Simulation summary

HgIn₄Te₃ (110) [P-43m] was studied in r2SCAN+rVV10, where its ionization energy equals 4.6 eV. Dy₃Hg₄Cd [R-3m] was studied in r2SCAN+rVV10, where its formation energy equals -0.6 eV per atom. Within the study of adsorption in HSE06 (starting from r2SCAN's structures), the (001) surface of MoPt [Pmma] is found to have an adsorption energy of CO by HSE06 of -1.627 eV. Zn₂O(SO₄) [C2/m] was studied in r2SCAN+rVV10, where its formation energy equals -1.6 eV per atom. The (111) surface of SiC6As2H18Cl4 [P21/c] was studied in r2SCAN+rVV10, where its surface energy equals 0.1 J/m². The (10-10) surface plane of tetrapotassium pyrophosphate (K₄P₂O₇) [P6₃/mmc] was studied in DFT-r2SCAN (remark: the crystal distorts in a learned potential), where its semilocal electron affinity equals -0.11 eV. Within DFT-r2SCAN, ZrNbTc [I4mm] is found to have a formation energy of -0.3 eV per atom. Within derived from HSE06, and from the study of self-trapping (r2SCAN, with the carrier's self-interaction removed), with any spin-orbit correction, Ba₆ZrO₈ [Fm-3m] is found to have a theoretical band gap, with any spin-orbit shift, less the depth of the self-trapped hole's level of 2.50 eV. PtSiSb [Pbca] was studied in HSE06 with spin-orbit coupling where it matters, averaged at 300 K, over all directions, where its mean hole mass in HSE06 equals 0.26 mₑ. CdInSbTe [R3m] was studied in the study of doping limits (r2SCAN+rVV10, against HSE06's band edges), where its n-type doping limit below the conduction-band bottom equals -0.26 eV and its lower doping limit equals -0.26 eV. Within G₀W₀@r2SCAN (with r2SCAN's spin-orbit coupling added), CaSn2O5 [Cmcm] is found to have a theoretical least direct gap by G0W0 with spin-orbit coupling of 3.99 eV and a theoretical excess of the least direct gap over the band gap by G0W0 with spin-orbit coupling of 0.07 eV. Within r2SCAN+rVV10, ZnMnIn4S8 [Cm] is found to have a volume of 23 Å³ per atom. Hg₂Cd [I4/mmm] was studied in r2SCAN+rVV10, where its bulk modulus equals 50 GPa. Within DFT-r2SCAN, MgCoGe₂ (001) [Cmcm] is found to have an adsorption energy of whole NH3 in r2SCAN of -0.51 eV. Within HSE06+D3, ordered In₀.₈₇₅Ga₀.₁₂₅Sb [P-4m2] is found to have a theoretical band gap of 0.6 eV. Within DFT-r2SCAN, Ag₂CdSiO₄ [Pc] is found to have a formation energy of -1.5 eV per atom.